* ScAl (Pm-3m, no. 221), suspended 1.52 nm diameter [100]-oriented nanowire, 32-atom Al16Sc16 repeat unit: PBEsol on rescaled r2SCAN geometries largest atomic magnetic moment 0.13 μB, lowest atomic magnetic moment (negative if opposed to the largest) 0.00 μB, net sum of the atomic magnetic moments (per 32-atom cell) 0.54 μB
* aminated (001) surface of monoclinic HfO2 with 3.8 bridging NH2 and 3.8 bridging OH groups per nm², F atom (bonded to 2 Hf of the surface) of reacted HF (split into F (on Hf) and H (on N)), surface concentration Γ = 0.95 nm⁻²: r2SCAN on r2SCAN+rVV10 geometries (remark: the surface is metastable, as it has a lower form; other products may be lower) Bader charge of F (ground state) -0.77 e, Bader charge of F (with the core hole, counting its charge) -0.01 e, adsorbate's gain of Bader electrons with the core hole (which overstates the charge transfer) 0.25
* (CH3)3CNH2(ads) → (CH3)3CNH(ads) + H(ads) on Mo(110) at a F precoverage of 10.7 nm⁻², 1.12 nm² of surface per periodic cell: RPBE//rev-vdW-DF2 (remark: the layer rearranges into a higher form than its reference, and a lower one may exist; the layer has a lower arrangement that the search missed) activation barrier from the adsorbed reactant 1.36 eV
* adsorbate-free Pt(111), F atom (in F5Mo; bonded to Mo; one of 5 alike) of the adsorbed product of the step MoF6 → MoF5* + F*, surface concentration Γ = 0.94 nm⁻²: r2SCAN ΔSCF on r2SCAN+rVV10 geometries (remark: its lab check passed, but had no case like this; the program warned about the relaxation's electronic state; the product may have lower forms; a charge-transfer final state, so the main line may lie higher) core-level F 1s binding energy (from the Fermi level, calibrated to one measured line) 683.20 eV
* an extra Ag atom in hydrogenated amorphous carbon (a-C:H) with 36% H, charge -1, Fermi level at mid-gap, mean over cells' lowest sites: DD-PBE0 on r2SCAN geometries (remark: not checked against measurements; the glass is a bond-switching model; the glass settled further in some cells) solution energy (against a free Ag atom) 0.74 eV
* 4H-SiC (P63mc), Nb on Si's site, 4H polytype, quasi-cubic (k) Si site, charge -1, 2 unpaired electrons, no free-carrier scattering, 1e20 defects/cm³: HSE06 (partly with r2SCAN force constants) + T-matrix and Boltzmann transport (remark: the same calculation in r2SCAN missed its lab check on dopants that give free carriers; the defect's scattering is probably a little low; leaves out scattering by the defect's spin or reorientation; rough, as its electronic state depends on the k-points) mean phonon-defect scattering rate (2 THz) 1.0 ns⁻¹, mean phonon-defect scattering rate (3 THz) 17 ns⁻¹, mean phonon-defect scattering rate (4 THz) 290 ns⁻¹, mean phonon-defect scattering rate (6 THz) 110 ns⁻¹, mean phonon-defect scattering rate (8 THz) 89 ns⁻¹, mean phonon-defect scattering rate (12 THz) 92 ns⁻¹
* amorphous InGaZnO_x (In/Ga/Zn molar ratio 3/1/1), O atom (bonded to 2 In and 1 Ga; 3.60 Å from the defect) at an O vacancy holding one H (charge +1; as H on metal; the missing O was bonded to 2 In and 2 Zn; nearest metals Zn at 1.7 Å, Zn at 1.8 Å, In at 2.5 Å, In at 2.7 Å and Zn at 3.6 Å): r2SCAN meta-GGA (remark: not checked against measurements; a learned potential made the glass; without the cell's charged background, about 0.2 eV higher per unit of positive charge; with the core hole its sign may differ) initial-state O 1s binding-energy shift (relative to its element's mean in the defect-free film) 0.39 eV, initial-state O 1s binding-energy shift (relative to the same atom without the defect) 0.01 eV
* layered hexagonal GaN co-doped with 25 cat% Zn and 25 cat% Ge, held flat, no applied stress, one SQS realization with cell contents Ga24Zn12Ge12N48: r2SCAN meta-GGA (remark: not checked against measurements) energy relative to the wurtzite phase 463.2 meV per formula unit
* the reaction RuF5* + Al* → RuF4* + AlF* on Al-terminated RuAl(100) precovered with 14.9 Al per nm², 1.07 nm² cell: optB88-vdW//rev-vdW-DF2 (remark: the same calculation in rev-vdW-DF2 missed its lab check on clean surfaces' barriers; the surface itself rearranges; the layer is metastable; the clean surface's value is doubtful; the barrier may be too low, as DFT didn't follow the whole path; further bonds break past the saddle) energy of the transition state less that on the clean surface, both relative to the gas 0.83 eV
* amorphous In-Ga-Zn oxide (In:Ga:Zn = 5:1:6), O atom (bonded to 2 In and 2 Zn; 2.94 Å from the defect) at an O vacancy with one H 2.5 Å away (charge -1; as H on metal; the missing O was bonded to 3 In; the metals nearest to the vacant site are In at 1.9 Å, In at 2.2 Å, In at 2.4 Å, In at 2.5 Å and Ga at 3.6 Å): r2SCAN meta-GGA (remark: not checked against measurements; a learned potential made the glass; it may ionize in a larger cell; metals trap two of the electrons, and in HSE06 such forms are almost never as stable as charge +1; includes a lasting rearrangement of the glass; without the cell's charged background, about 0.2 eV higher per unit of positive charge; with the core hole its sign may differ) initial-state O 1s binding-energy shift (relative to its element's mean in the defect-free film) -0.15 eV, initial-state O 1s binding-energy shift (relative to the same atom without the defect) -0.17 eV
* perovskite BaTiO3 with 1 Bi and 1 Na both substituting for Ba per 8 formula units, lowest-energy configuration found, relaxed at zero stress, space group Cm, pseudocubic axes a ≤ b ≤ c, single domain, clamped, 0 K: r2SCAN+rVV10 with PBEsol's Born charges and ε∞ (remark: this method missed its lab check; functionals give different space groups; seems to include a switch that may be irreversible; the cell is polar, so this may be a frozen ferroelectric's response) permittivity between fields of ±1 MV/cm (along b) 133, polarization induced by 1 MV/cm (along b, in the stiffer sense) 9.76 μC/cm², energy density stored at 1 MV/cm (along b, in the stiffer sense) 3.62 J/cm³
* amorphous InGaZnO_x (In/Ga/Zn molar ratio 1/4/1), O atom (bonded to 1 In, 1 Ga and 1 Zn at 1.86 to 2.11 Å), quenched sample no. 8, free of defects: LAK on r2SCAN geometries (remark: such values missed their lab check; a learned potential made the glass) quadrupole coupling C_Q of ¹⁷O 3.92 MHz